First-principles data

## CaHgGa6 (space group P4/mmm), under 5 GPa pressure
LDA (VWN) results
density of states within about 0.2 eV of the Fermi level: 0.258 states/eV per atom

## ScMnIr4 (space group F-43m), on the lattice of ScMnNi4
rMS-RPBEl results
density of states within about 0.2 eV of the Fermi level: 0.746 states/eV per atom
spin polarisation near the Fermi level: 7.60 %
largest spin moment on one atom: 3.816 μB

## Hf4NbC4 (space group I4/m)
OFR2 results
density of states within about 0.2 eV of the Fermi level: 0.429 states/eV per atom

## FePb4S2Te3 (space group I4mm)
DFT (r2SCAN) results
density of states within about 0.2 eV of the Fermi level: 0.578 states/eV per atom
spin polarisation near the Fermi level: -95.96 %
largest spin moment on one atom: 3.469 μB

## Ir2CoNiAl4 (space group P4mm)
HSE12 results
density of states within about 0.2 eV of the Fermi level: 0.143 states/eV per atom
spin polarisation near the Fermi level: -9.63 %
largest spin moment on one atom: 1.463 μB

## Ti2Mo2C3N (space group R-3m)
vdW-DF2 results
density of states within about 0.2 eV of the Fermi level: 0.367 states/eV per atom

## ScFeSb (space group P63mc)
hybrid DFT (HSE06) results
density of states within about 0.2 eV of the Fermi level: 0.306 states/eV per atom
spin polarisation near the Fermi level: -54.24 %
largest spin moment on one atom: 2.628 μB

## TaWCN (space group P3m1)
DFT (PBEsol) results
density of states within about 0.2 eV of the Fermi level: 0.392 states/eV per atom

## AlCo2 (space group Fd-3m)
TASK results
density of states within about 0.2 eV of the Fermi level: 0.861 states/eV per atom
spin polarisation near the Fermi level: -55.60 %
largest spin moment on one atom: 1.777 μB

## ScSn2N3 (space group P-3m1)
DFT (LDA) results
density of states within about 0.2 eV of the Fermi level: 0.170 states/eV per atom

## In2VCl5Br (space group I4mm)
DFT (PBEsol) results
density of states within about 0.2 eV of the Fermi level: 0.572 states/eV per atom
spin polarisation near the Fermi level: 99.50 %
largest spin moment on one atom: 1.152 μB

## ordered In0.75Al0.25Sb (space group P2/m)
DFT (PBEsol) results
density of states within about 0.2 eV of the Fermi level: 0.601 states/eV per atom

## YPd2Al (space group P63/mmc)
r2SCAN+D3(BJ) results
density of states within about 0.2 eV of the Fermi level: 0.541 states/eV per atom

## PdIn (space group Pm-3m), +3.6% biaxial strain in the (110) plane
SCAN results
density of states within about 0.2 eV of the Fermi level: 0.334 states/eV per atom
energy relative to the unstrained cell: 20.75 meV/atom
mean in-plane stress, positive in tension: 5.375 GPa

## TaPt2S2Se4 (space group P3m1)
rev-vdW-DF2 results
density of states within about 0.2 eV of the Fermi level: 0.340 states/eV per atom

## Ti5In (space group Cmmm), ε_[010] = +1.5%, uniaxial
WC results
density of states within about 0.2 eV of the Fermi level: 1.391 states/eV per atom

## Sc3S2 (space group R-3m), under biaxial strain of -3% in the (10-10) plane
DFT (r2SCAN) results
remark: doubtful: the average over energy may be far from the value at the Fermi level itself, and can even change the other way
density of states within about 0.2 eV of the Fermi level: 0.842 states/eV per atom

## CaVCrB6 (space group Imm2), +1.6% biaxial strain in the (001) plane
DFT (PBEsol) results
density of states within about 0.2 eV of the Fermi level: 0.399 states/eV per atom
energy relative to the unstrained cell: 6.290 meV/atom
mean in-plane stress, positive in tension: 6.585 GPa

## Zn2In2GaGe (space group P1), under biaxial strain of +1.6% in the (001) plane
DFT (PBEsol) results
density of states within about 0.2 eV of the Fermi level: 0.340 states/eV per atom
energy relative to the unstrained cell: 3.277 meV/atom
mean in-plane stress, positive in tension: 1.596 GPa

## LaCoAs (space group I41md), constrained to the LaPtAs lattice
DFT (r2SCAN) results
density of states within about 0.2 eV of the Fermi level: 0.107 states/eV per atom
spin polarisation near the Fermi level: 17.91 %
shear modulus (Hill average): 46.33 GPa
Young's modulus (Hill average): 112.4 GPa
elastic constant C11: 125.8 GPa
elastic constant C12: 33.67 GPa

## Ti3S3Se2Te (space group P3m1)
DFT (LDA) results
density of states within about 0.2 eV of the Fermi level: 0.348 states/eV per atom

## Ni3Ag2In (space group C2), at 5 GPa
hybrid DFT (HSE06) results
density of states within about 0.2 eV of the Fermi level: 0.380 states/eV per atom

## ScHf2VC4 (space group P2/m), under biaxial strain of -1.5% in the (010) plane
mBEEF results
density of states within about 0.2 eV of the Fermi level: 0.170 states/eV per atom

## FePdAs (space group P4/nmm)
hybrid DFT (HSE06) results
density of states within about 0.2 eV of the Fermi level: 0.417 states/eV per atom
spin polarisation near the Fermi level: -19.68 %
largest spin moment on one atom: 3.301 μB